Calculated properties

Q: What does r2SCAN give for a regular Si-O bond near the interface of HfO2/SiO2 on Si0.75Ge0.25(001) strained to Si (1.7 Å into the amorphous SiO2 from interface 1, the upper (001) face of Si0.75Ge0.25 against SiO2, total charge 0, reaction: among the atoms of Si-O + H2, a step that breaks Hf-H and H-H and forms O-H and Si-H) (remark: one path at one site in one model; a more direct path may be much lower; not checked against measurements)?
A: The apparent activation energy relative to the separated neutral site and gas-phase H₂ is 2.72 eV.

Task: estimate the RPBE result for a regular Al-O bond near the interface of SiO₂ on the polar faces of Al₀.₂₅Ga₀.₇₅N (0.1 Å into the amorphous SiO2 from interface 1, the metal face, (0001), of Al0.25Ga0.75N against SiO2, total charge 0, reaction: Al-O + H2 → Al-H + H-O) (remark: one path at one site in one model; not checked against measurements).
Answer: apparent activation energy relative to the separated neutral site and gas-phase H₂ 1.24 eV and energy change from the isolated neutral site and gaseous H₂ to the final state 1.20 eV